First-principles data

r2SCAN gives the (0 0 1) surface of BaAg₂SiS₄ (I222, No. 23) a surface formation energy of 0.37 J m⁻². the RPA on formation and cohesion (on r2SCAN's orbitals) predicts that S (P3₂21, No. 154) has a RPA cohesive energy of 2.70 eV per atom and a RPA-calculated E_form of 0.04 eV per atom. In the lab, S (Fddd) shows a cohesive energy of 277 kJ/mol. In the lab, S (monoclinic, P21/c) shows a formation enthalpy of 0.297 kJ/mol (298 K, relative to rhombic sulfur).